When interstitial C at the coherent twin boundary on (111) in cubic Ag (Fm-3m) (vs. its ground-state site in the bulk crystal) is calculated with RPBE on rescaled r²SCAN geometries (VASP) (remark: not checked against measurements), the segregation energy at a site with 6 silver neighbours, 1.2 Å from the fault centre is -0.070 eV.
We ran RPBE on rescaled r²SCAN geometries (VASP) on Ru on Sc's site at the coherent twin boundary on (111) in Al3Sc (Pm-3m) (a mirror twin, relative to its site in the bulk) (remark: not checked against measurements; the reference site may not be converged; a lower structure may be missing) and found that its segregation energy at a site with 12 aluminum neighbours, 0.0 Å from the fault centre is -0.033 eV and its segregation energy at a site with 12 aluminum neighbours, 2.3 Å from the fault centre is -0.231 eV.
We ran PBEsol on rescaled r²SCAN geometries (VASP) on O on C's site at the intrinsic stacking fault on (111) in cubic C (Fd-3m) (0 charge state, referenced to the corresponding site in the bulk) (remark: not checked against measurements) and found that its site energy at 0.3 Å from the fault center (hexagonal stacking) is -0.370 eV and its site energy at 1.8 Å from the fault center (hexagonal stacking) is -0.112 eV.